At the r2SCAN+rVV10 level, a surface Cu atom (bonded to 9 Cu, and to Al and Cl of the adsorbate; 0.1 Å above the adsorbate-free surface's top heavy atom) beside reacted Al2Cl6 (split into Al2Cl5 (on Cu) and Cl (on Cu)) on bare Cu(111) surface (adsorption density 1.14 nm⁻²) (remark: other products may be lower) shows a shortest Cu–Cu bond of 2.51 Å, a max. Cu-Cu bond distance of 2.54 Å, a substrate–adsorbate bond distance d(Cu–Al) of 2.64 Å and a substrate–adsorbate bond distance d(Cu–Cl) of 2.69 Å.